Computed values

wurtzite-phase Al0.67Sc0.33N (0001) layer between two grounded Ti-terminated TiN (111) contacts, 8 cation planes thick, ordered alloy with zigzag chains of the rarer cation, rock-salt TiN strained to fit the film, abrupt single-domain model, polarized from bottom to top, with one N vacancy in the layer of cation plane 3 from the bottom, one per 55 Å², neutral cell, planes counted from the interface that the polarization points away from by r²SCAN+rVV10 (remark: not checked against measurements; the electrode is strained by up to 5.6%) → out-of-plane polar displacement of cations relative to anions in cation layer 1 0.58 Å, out-of-plane polar displacement of cations relative to anions in cation layer 2 0.45 Å, out-of-plane polar displacement of cations relative to anions in cation layer 3 0.51 Å, out-of-plane polar displacement of cations relative to anions in cation layer 4 0.56 Å, out-of-plane polar displacement of cations relative to anions in cation layer 5 0.56 Å, out-of-plane polar displacement of cations relative to anions in cation layer 6 0.56 Å